First-principles data

Compound  Space group  System  Functional  Remark  Result  experiment
N2 Ta1 W1  No. 25  Pmm2 chemical order, 17% hetero-pairs  optB86b-vdW  -  density of states within about 0.4 eV of the Fermi level 0.334 states/eV per atom  -
3C-SiC  -  (001) biaxial strain, ε = +1.5%  revPBE  -  lowest optical phonon at the zone centre (negative if imaginary) 746.6 cm⁻¹  -
S1 Sn2 Te1  No. 166  keeping the Pb2STe lattice  LDA  -  shear modulus (Hill average) 30.56 GPa; Young's modulus (Hill average) 74.53 GPa; elastic constant C11 83.62 GPa; elastic constant C12 22.24 GPa; elastic constant C13 29.75 GPa; elastic constant C33 68.50 GPa  -
Mo4 Nb1 Ti1  No. 10  -  r2SCAN  -  formation energy -0.10 eV per atom  -
O6 Sc1 Y3  No. 146  -  SevenNet-0 (machine-learned potential)  -  formation energy -3.54 eV per atom  -
Ge1 Se1  -  freestanding sheet  PBE  -  calculated band gap 1.13 eV  -
In1 N4 Ti3  No. 221  -  SevenNet-l3i5 (machine-learned potential)  -  bulk modulus 280 GPa  -
K1 La1 O6 Sn2  No. 123  uniaxial strain ∥ [001]: +2%, transverse dimensions constant  PBEsol  -  calculated smallest direct gap 1.670 eV  -
F5 I1 Pb3  No. 36  shear strain of +1.2% between the [010] and [100] directions  LDA  -  calculated smallest direct gap 3.367 eV  -
Nb4 Pt1 Zn1  No. 12  -  LDA  -  volume 16.3 Å³ per atom  -
C3 Mo1 Si2  No. 156  (0001) in-plane biaxial strain of +1.5%, no out-of-plane cell relaxation  PBEsol  -  mean distance to the nearest neighbour 1.931 Å; shortest distance from Si to its first shell of neighbours 1.890 Å; longest distance from Si to its first shell of neighbours 1.967 Å  -
TiSnS4  Imma  +2% uniaxial strain along [100]  LDA  -  calculated band gap 0.00 eV  -
Na2 Rb2 S3 Se3  No. 8  -  PBE+D3(BJ)  -  hole mass (harmonic mean over directions) 1.660 m_e  -
Ag9 Sn5  No. 156  -  PBEsol  -  density of states within about 0.4 eV of the Fermi level 0.364 states/eV per atom  -
Cr1 Cu1 S4 W1  No. 10  -  PBE  -  volume 19.3 Å³ per atom  -
Ba2HfTiO6  P4/mmm  at 8 GPa  HSE06  -  calculated band gap 3.88 eV  BaHf0.5Ti0.5O3 (alloy, amorphous): optical gap = 4.6 eV (film, direct allowed transition fit, spectroscopic ellipsometry)
SbI3Cl8  P-1  +1% uniaxial strain along [100], other dimensions held  PBE+D3(BJ)  without LO-TO splitting  highest zone-center phonon frequency 341 cm⁻¹  -
Mo1 S4 W1  -  freestanding sheet  HSE06  doubtful: the step to a band edge, which was taken from another method's bands, may not hold here  calculated smallest direct gap 0.253 eV  -
CsRbSn2Cl6  P4/mmm  -  HSE06@PBE  -  calculated smallest direct gap 1.087 eV  -
KRbVF6  F-43m  -  PBE  -  volume 21.6 Å³ per atom  -
Fe1 Mn1 Ni6  No. 123  -  PBEsol  -  density of states within about 0.2 eV of the Fermi level 0.766 states/eV per atom; spin polarisation near the Fermi level -30.00 %; largest spin moment on one atom 3.108 μB  -
Ba2 O6 Sn1 Ti1  No. 25  +0.8% uniaxial deformation along [001]  PET-OMAD-S (machine-learned potential)  -  energy relative to the unstrained cell 0.417 meV/atom; uniaxial stress, positive in tension 1.236 GPa  -
Ta2NbC3  C2/m  +2.4% uniaxial strain along [001]  PBE  -  lattice constant a 16.37 Å; lattice constant b 3.150 Å; lattice constant c 5.616 Å; density 11.96 g/cm³; mean distance to the nearest neighbour 2.236 Å; shortest distance from Ta to its first shell of neighbours 2.229 Å  -
As5 Ga2 In4 Sb1  No. 5  -  PET-OMat-S (machine-learned potential)  without LO-TO splitting  highest zone-center phonon frequency 223 cm⁻¹  -
PbTiO3  Pm-3m  on the lattice of PbHfO3  r2SCAN  doubtful  mean electron effective mass 0.81 electron masses  -
Nb1 O6 Rb2 Ta1  No. 25  -  SevenNet-l3i5 (machine-learned potential)  -  formation energy -2.51 eV per atom  -
Ga2 In1 O6 Y1  No. 164  -  PBEsol  -  mean electron effective mass 0.29 electron masses  -
Ge1 O4 Si1  No. 4  -  PBE+D3(BJ)  -  volume 13.3 Å³ per atom  -
Ba1 O2 Pb1  No. 166  -  PBEsol  -  bulk modulus 46 GPa  -
HfGeSi4N8  Pm  -1.2% biaxial strain in the (001) plane  PBEsol  -  calculated smallest direct gap 2.696 eV  -
Se  Pmma  -  PBEsol  -  lattice constant a 7.888 Å; lattice constant b 2.769 Å; lattice constant c 4.039 Å; density 5.946 g/cm³; mean distance to the nearest neighbour 2.652 Å; shortest distance from Se to its first shell of neighbours 2.652 Å  Se (phase not stated): density = 4.82 g/cm³ (given as specific gravity)
Ni3 Pd3 Sn2  No. 25  -  MACE-MPA-0 (machine-learned potential)  without LO-TO splitting  highest zone-center phonon frequency 210 cm⁻¹  -